wurtzite GaN (space group P63mc), Se on N's site by DD-RSH-CAM -> Se–Ga nearest-neighbour bond length for charge +1 2.31 angstrom, distance of the Se atom from the lattice site, charge +1 0.08 angstrom